Pb2SnTa9 (No. 12) | HSE | D(E) averaged from about 0.4 eV below to about 0.4 eV above E_F: 0.501 states/eV per atom
Nb2Ta2S7Se (No. 156) | rev-vdW-DF2 | D(E) averaged from about 0.4 eV below to about 0.4 eV above E_F: 0.501 states/eV per atom
Cu2Rh4Zr5Hf (No. 107) | r²SCAN+SOC | D(E) averaged from about 0.4 eV below to about 0.4 eV above E_F: 0.789 states/eV per atom
Ca2AgPtIn4 (Amm2) | BLYP | D(E) averaged from about 0.4 eV below to about 0.4 eV above E_F: 0.404 states/eV per atom
AgMn3As (No. 115) | HSE (remark: doubtful: it relaxed to a cell whose proportions differ from the given one's by over 8%) | D(E) averaged from about 0.4 eV below to about 0.4 eV above E_F: 0.339 states/eV per atom | max. atomic spin moment m_s: 4.602 Bohr magnetons
delta-WN (No. 187) | r²SCAN | D(E) averaged from about 0.4 eV below to about 0.4 eV above E_F: 0.500 states/eV per atom | shear modulus (VRH average): 173.1 GPa | E_Hill: 453.9 GPa | c11: 675.5 GPa | c12: 199.7 GPa | c13: 287.0 GPa; vs observed: WN (phase not stated): Young's modulus = 390 GPa (single crystal)
RuNb11 (No. 71) | WC | D(E) averaged from about 0.4 eV below to about 0.4 eV above E_F: 1.121 states/eV per atom
B2 RuZr | rSCAN | D(E) averaged from about 0.4 eV below to about 0.4 eV above E_F: 0.320 states/eV per atom
ordered Zr2Sn0.5Ge0.5 (No. 74) | HISS | D(E) averaged from about 0.4 eV below to about 0.4 eV above E_F: 0.585 states/eV per atom
PdPtAl4 (P4/mmm) | HSEsol (remark: doubtful) | D(E) averaged from about 0.4 eV below to about 0.4 eV above E_F: 0.342 states/eV per atom
Zr4YO9 (No. 1), at 10 GPa | vdW-DF-C09 | D(E) averaged from about 0.4 eV below to about 0.4 eV above E_F: 0.281 states/eV per atom
ordered Sr0.5Ca0.5Sb2 (No. 2), +0.5% biaxial strain in the (001) plane | r²SCAN (remark: doubtful) | D(E) averaged from about 0.4 eV below to about 0.4 eV above E_F: 0.262 states/eV per atom